- Hf₂Pd₂In intermetallic (P4/mbm), structure optimized with r2SCAN: HSE06 ballistic conductance per unit area across the (001) plane 0.706 ×10¹⁵ S/m², ballistic conductance per unit area across the (100) plane 0.275 ×10¹⁵ S/m², ballistic conductance per unit area across the (110) plane 0.254 ×10¹⁵ S/m², ballistic conductance per unit area across the (101) plane 0.654 ×10¹⁵ S/m², ballistic conductance per unit area across the (111) plane 0.617 ×10¹⁵ S/m²
- Nb₇B₆C₃ (Cmmm), relaxed using the r2SCAN functional, a the shortest axis and b the longest: r²SCAN ballistic conductance per unit area across the (001) plane 0.341 ×10¹⁵ S/m², ballistic conductance per unit area across the (100) plane 0.355 ×10¹⁵ S/m², ballistic conductance per unit area across the (010) plane 0.174 ×10¹⁵ S/m², ballistic conductance per unit area across the (110) plane 0.353 ×10¹⁵ S/m², ballistic conductance per unit area across the (101) plane 0.343 ×10¹⁵ S/m², ballistic conductance per unit area across the (011) plane 0.341 ×10¹⁵ S/m²
- Pd5CdSe (P4/mmm), r2SCAN structure: PBEsol ballistic conductance per unit area across the (001) plane 0.297 ×10¹⁵ S/m², ballistic conductance per unit area across the (100) plane 0.276 ×10¹⁵ S/m², ballistic conductance per unit area across the (110) plane 0.288 ×10¹⁵ S/m², ballistic conductance per unit area across the (101) plane 0.294 ×10¹⁵ S/m², ballistic conductance per unit area across the (111) plane 0.291 ×10¹⁵ S/m²
- hafnium germanide (Hf₅Ge₃) (P6₃/mcm), structure optimized with r2SCAN: r2SCAN+SOC ballistic conductance per unit area across the (0001) plane 0.386 ×10¹⁵ S/m², ballistic conductance per unit area across the (101̄0) plane 0.242 ×10¹⁵ S/m², ballistic conductance per unit area across the (112̄0) plane 0.239 ×10¹⁵ S/m², ballistic conductance per unit area across the (101̄1) plane 0.357 ×10¹⁵ S/m²